First-principles data

rev-vdW-DF2 predicts that 2L GaTe with parallel GaSe-type layers, sliding AbbA BccB → AbbA CaaC (anion positions in capital letters, lowest atomic plane first) (remark: not checked against measurements) has a lattice constant set equal to that of the freestanding monolayer of 4.094 angstrom, a change in the potential step ΔV = V(vacuum above) − V(vacuum below) of 101.5 mV, a switchable 2D polarization (half the absolute change in out-of-plane dipole moment per unit area) of 0.449 pC/m, a monolayer 2D elastic constant C11 of 59.2 N/m and a monolayer 2D elastic constant C12 of 13.0 N/m. DFT (LDA) predicts that a parallel bilayer of CdCl2 on SnSe2 sliding from AbC AbC to AbC BcA stacking (sites lettered from the bottom, anions in capitals, strained to a common lattice) (remark: not checked against measurements) has a lattice const. of 3.763 angstrom, a change in the potential step ΔV = V(vacuum above) − V(vacuum below) of -30.1 mV, a switchable 2D polarization (half the absolute change in out-of-plane dipole moment per unit area) of 0.133 pC/m, an Eb for sliding from AbC AbC stacking of 14.76 meV per unit cell, a sliding barrier per area out of AbC AbC stacking of 1.204 meV/Å² and a ΔE_slide out of AbC BcA stacking of 10.34 meV per unit cell. DFT (r2SCAN) predicts that monolayer Al₂Te₃ in the α-In₂Se₃ structure (relaxed from a polar starting structure with the fourfold-coordinated metal at the bottom and the sixfold-coordinated one on top) (remark: not checked against measurements) has a lattice const. of 4.103 angstrom, a thickness t between the top and bottom planes of atoms of 6.84 angstrom, a signed height of the middle anion over the average metal z of 0.423 angstrom, an out-of-plane 2D polarization (positive upward) of -12.58 pC/m and a V(top vacuum) − V(bottom vacuum) of -1.421 V. DFT (LDA) predicts that α-In₂Se₃-type AlGaTe₃ QL, atomic order Te-Al-Te-Ga-Te (bottom first) (relaxed from a polar starting structure with the fourfold-coordinated metal at the bottom and the sixfold-coordinated one on top) (remark: not checked against measurements; the polar form is unstable; another form is lower than the polar one) has a lattice const. of 4.042 angstrom. optB86b-vdW gives a bilayer of GaSe-type Ga2SSe (S-Ga-Ga-Se from the bottom) on ZrS2 sliding from AbC AccA to AbC BaaB stacking (sites labeled bottom to top, uppercase for anions and lowercase for cations, strained to the same lattice parameter) (remark: not checked against measurements) a lattice const. of 3.669 angstrom, a change in the potential step ΔV = V(vacuum above) − V(vacuum below) of -56.6 mV and a switchable 2D polarization (half the absolute change in out-of-plane dipole moment per unit area) of 0.251 pC/m. optB86b-vdW predicts that a bilayer of α-In2Se3-type In2Te3 (fourfold side down) sliding from AbBcA BcCaB to AbBcA CaAbC stacking (sites lettered from the bottom, anions in capitals) (remark: not checked against measurements; a layer's own planes slip at some shifts, so it may keep its form only by symmetry) has a lattice constant set equal to that of the freestanding monolayer of 4.336 angstrom. r2SCAN+rVV10 predicts that a bilayer of GaSe-type GaInS2 (S-In-Ga-S from the bottom) on PtSe2 sliding from AbC AccA to AbC BaaB stacking (sites labeled bottom to top, uppercase for anions and lowercase for cations, strained to the same lattice parameter) (remark: not checked against measurements) has a lattice const. of 3.698 angstrom, a biaxial strain Δa/a0 of the PtSe₂ sheet of 0.30 %, a biaxial strain of the GaSe-type GaInS2 (S-In-Ga-S from the bottom) layer of -0.31 %, a magnitude of the electrostatic potential step across a lone GaSe-type GaInS2 layer on this lattice of 0.418 V, a change in the potential step ΔV = V(vacuum above) − V(vacuum below) of -63.9 mV and a switchable 2D polarization (half the absolute change in out-of-plane dipole moment per unit area) of 0.283 pC/m. optB86b-vdW predicts that a bilayer of GaSe-type Ga2SSe (S-Ga-Ga-Se from the bottom) on GaS sliding from AbbA BccB to AbbA CaaC stacking (sites labeled bottom to top, uppercase for anions and lowercase for cations, strained to the same lattice parameter) (remark: not checked against measurements) has a lattice const. of 3.636 angstrom, a change in the potential step ΔV = V(vacuum above) − V(vacuum below) of 25.6 mV and a switchable 2D polarization (half the absolute change in out-of-plane dipole moment per unit area) of 0.113 pC/m.